Computed values

[ωB97X-D3(BJ)] gaseous CCl2BrI, name: bromodichloroiodomethane: Cl–C–I angle = 110 deg